First-principles data

Crystal & Functional & Remark & Interfacial work of separation [J m-2] \\
\hline
hexagonal Ti (0001) grown on rhombohedral MgTiO$_3$ (0001) & r2SCAN+rVV10 & this method failed a lab check: work of separation & 2.67 \\
P63/mmc Ti(0001) on Fm-3m MgS(100) & r2SCAN+rVV10 & this method failed a lab check: work of separation & 1.75 \\